Simulation summary

- ZrS2Cl2 (space group P-1), (001) surface: HSE06, with the vacuum from r2SCAN+rVV10 IP (HSE06, most stable facet) 6.75 eV, electron affinity χ calculated with HSE06 4.38 eV
- monoclinic AgBiO₂ (space group #11), (001) face: HSE06, with the vacuum from r2SCAN+rVV10 IP (HSE06, most stable facet) 5.50 eV, electron affinity χ calculated with HSE06 3.29 eV
- monoclinic KBiO₂ (space group #15), (010) face: HSE06, with the vacuum from r2SCAN+rVV10 IP (HSE06, most stable facet) 4.27 eV, electron affinity χ calculated with HSE06 1.66 eV
- rhombohedral AgAuSc₂O₄ (space group #166), (101̄4) face: HSE06, with the vacuum from r2SCAN IP (HSE06, most stable facet) 5.16 eV, electron affinity χ calculated with HSE06 2.50 eV
- defect chalcopyrite HgAl₂Se₄, (100) face: HSE06, with the vacuum from r2SCAN+rVV10 IP (HSE06, most stable facet) 7.09 eV, electron affinity χ calculated with HSE06 4.53 eV
- Zn2P2S6 (space group C2/m), (001) surface: HSE06, with the vacuum from r2SCAN+rVV10 IP (HSE06, most stable facet) 6.73 eV, electron affinity χ calculated with HSE06 3.54 eV
- orthorhombic InGaS₃ (space group #36), (010) face: HSE06, with the vacuum from r2SCAN+rVV10 IP (HSE06, most stable facet) 7.24 eV, electron affinity χ calculated with HSE06 4.37 eV
- RbLi2Bi (space group Pmmn), (001) surface: HSE06, with the vacuum from r2SCAN+rVV10 IP (HSE06, most stable facet) 2.37 eV, electron affinity χ calculated with HSE06 1.39 eV
- perovskite mercury titanate (space group #167), (011̄5) face: HSE06, with the vacuum from r2SCAN+rVV10 IP (HSE06, most stable facet) 6.81 eV, electron affinity χ calculated with HSE06 3.99 eV
- cubic Tl₃SbS₄ (space group #217), (100) face: HSE06, with the vacuum from r2SCAN+rVV10 IP (HSE06, most stable facet) 5.89 eV, electron affinity χ calculated with HSE06 4.03 eV
- hexagonal CsSb₄O₆I (space group #191), (0001) face: HSE06, with the vacuum from r2SCAN+rVV10 IP (HSE06, most stable facet) 6.22 eV, electron affinity χ calculated with HSE06 2.93 eV
- Ga2Te2Se (space group Imm2), (130) surface: HSE06, with the vacuum from r2SCAN+rVV10 IP (HSE06, most stable facet) 6.21 eV, electron affinity χ calculated with HSE06 4.47 eV
- Sc2O2IBr (space group C2/m), (100) surface: HSE06, with the vacuum from r2SCAN+rVV10 IP (HSE06, most stable facet) 6.98 eV, electron affinity χ calculated with HSE06 3.22 eV
- rhombohedral Rb₃Au₃Sb₂ (space group #166), (0001) face: HSE06, with the vacuum from r2SCAN+rVV10 IP (HSE06, most stable facet) 3.10 eV, electron affinity χ calculated with HSE06 1.55 eV
- MgAl2Se4 (space group R-3m), (0001) surface: HSE06, with the vacuum from r2SCAN+rVV10 IP (HSE06, most stable facet) 5.48 eV, electron affinity χ calculated with HSE06 3.23 eV
- trigonal SrHgP₂S₆ (space group #149), (0001) face: HSE06, with the vacuum from r2SCAN+rVV10 IP (HSE06, most stable facet) 7.11 eV, electron affinity χ calculated with HSE06 4.68 eV
- beta-gallium(III) selenide, (010) face: HSE06, with the vacuum from r2SCAN+rVV10 IP (HSE06, most stable facet) 5.80 eV, electron affinity χ calculated with HSE06 3.61 eV
- ZrNBr (space group Pmmn), (001) surface: HSE06, with the vacuum from r2SCAN+rVV10 IP (HSE06, most stable facet) 7.04 eV, electron affinity χ calculated with HSE06 4.13 eV
- defect chalcopyrite mercury thiogallate, (100) face: HSE06, with the vacuum from r2SCAN+rVV10 IP (HSE06, most stable facet) 7.51 eV, electron affinity χ calculated with HSE06 4.81 eV
- cubic thallium vanadium sulfide (Tl₃VS₄) (space group #217), (110) face: HSE06, with the vacuum from r2SCAN+rVV10 IP (HSE06, most stable facet) 5.84 eV, electron affinity χ calculated with HSE06 3.10 eV
- monoclinic TlAlS₂ (space group #15), (100) face: HSE06, with the vacuum from r2SCAN IP (HSE06, most stable facet) 6.59 eV, electron affinity χ calculated with HSE06 3.72 eV
- hexagonal LiBaBi (space group #194), (101̄0) face: HSE06, with the vacuum from r2SCAN+rVV10 IP (HSE06, most stable facet) 3.06 eV, electron affinity χ calculated with HSE06 2.12 eV
- Ga2UO6 (space group P-31m), (10-11) surface: HSE06, with the vacuum from r2SCAN+rVV10 IP (HSE06, most stable facet) 9.13 eV, electron affinity χ calculated with HSE06 5.96 eV